[HSE06 + SOC] monoclinic TeOF₂ (space group #4), negative charge carriers (e⁻): Seebeck coefficient at 300 K (doping 1e+18 per cm³) = -599 μV/K, Seebeck coefficient at 300 K (doping 1e+19 per cm³) = -401 μV/K, Seebeck coefficient at 300 K (doping 1e+20 per cm³) = -209 μV/K, Seebeck coefficient at 300 K (doping 1e+21 per cm³) = -66 μV/K